DFT results

| Compound | System | Method | Remark | Result |
|---|---|---|---|---|
| Si(100)-(2×1), with one H on each dimer atom | band of the scissor of CH2 bonded to C and Si (one mode per cell) at the reacting site after the step Si-H* + Si(nPr)Cl3 → Si-Si(nPr)Cl2* + HCl, 1.2 nm² cell | r2SCAN+rVV10 | the product may have lower forms | harm. freq. 1416 1/cm; harmonic wavenumber after deuteration (H → D) 1042 1/cm |
| hydroxylated (101) face of α-cristobalite SiO2 with 4.9 OH nm⁻² present as single silanols | band of the symmetric Ru-C stretch of CH bonded to two C and Ru (one mode per cell) at the reacting site after the step O-H* + RuCp2 → O-Ru(C5H5)* + CpH, supercell cross-section 1.6 nm² | rev-vdW-DF2 | such values missed their lab check in r2SCAN+rVV10; the product may have lower forms; less sure, as it couples to atoms that were held | harm. freq. 421 1/cm |